compound	case	functional	remark	minimum vacancy–ruthenium separation after structural relaxation [Å]	minimum vacancy–oxygen separation after structural relaxation [Å]	minimum vacancy–hafnium separation after structural relaxation [Å]	relaxed nearest-neighbour distance from the displaced O to Ru [Å]	distance from the moved O to the nearest O (after relaxation) [Å]
short-circuited Ru(0001)/Pca2_1-HfO2(001)/Ru(0001) heterostructure	8 cation planes thick, hcp Ru strained to fit the film, abrupt single-domain model, polarization counted from cubic fluorite, polarized from bottom to top, with one O moved from the film's outermost layer into the electrode at the bottom interface, one per 79 Å², neutral cell	r²SCAN+rVV10	not checked against measurements; the electrode is strained by up to 6.4%; the moved atom left the layer that it was put in	1.84	2.12	2.22	1.98	2.50